{"formula": "monoclinic HfO2", "case": "Ta replacing Hf adjacent to C replacing O (Ta(Hf)–C(O)), charge -2, spin 1/2, on the O site with 4 Hf at a mean 2.20 Å, about C1 symmetry, nucleus: Hf with 6 O at 2.06 to 2.27 Å and 1 C at 2.19 Å, 3.42 Å from the atom with the most spin", "xc": "PBEsol on HSE06 geometries", "remark": "hardly checked against measurements for such a metal; the isotropic part lacks core polarization", "isotropic ¹⁷⁷Hf hyperfine coupling a [MHz]": 7.26, "axial ¹⁷⁷Hf hyperfine coupling b (A∥ = a + 2b) [MHz]": -1.07}
{"formula": "HfSiO4", "sg": "I4_1/amd", "case": "P replacing Si adjacent to B replacing Si (P(Si)–B(Si)), charge +1, spin 1/2, about Cs symmetry, nucleus: Hf with 8 O at 2.09 to 2.36 Å, 2.36 Å from the atom with the most spin", "xc": "PBEsol on HSE06 geometries", "remark": "the isotropic part lacks core polarization", "isotropic ¹⁷⁷Hf hyperfine coupling a [MHz]": -9.34, "axial ¹⁷⁷Hf hyperfine coupling b (A∥ = a + 2b) [MHz]": -0.40}
{"formula": "HfZrO4", "sg": "Pc", "case": "F on O's site next to La on Hf's site, polar orthorhombic phase, Hf and Zr in alternate (001) planes, charge +1, spin 1/2, on the O site with 1 Hf and 2 Zr at a mean 2.11 Å, about C1 symmetry, nucleus: Hf with 7 O at 2.02 to 2.27 Å, 2.1 Å from the atom with the most spin", "xc": "DD-PBE0 on HSE06 geometries", "remark": "a lower, rearranged state exists; the isotropic part lacks core polarization", "isotropic ¹⁷⁷Hf hyperfine coupling a [MHz]": -24.2, "axial ¹⁷⁷Hf hyperfine coupling b (A∥ = a + 2b) [MHz]": -0.81}